Simulation summary

The point defect In_{Ti} (site 1 of 2) in HfTi2SiC4 [No. 156] (substitution level 1/8) was studied in DFT-r2SCAN, where its lattice parameter a equals 3.378 Å, its c lattice constant equals 10.71 Å, its average bond length at the dopant site (4 nearest neighbors) equals 2.213 Å and its relative change in volume per atom equals 1.540 %.
Within SevenNet-l3i5 (machine-learned potential), Na2Ta2Se3Te [No. 8] is found to have a volume of 22 Å³/atom.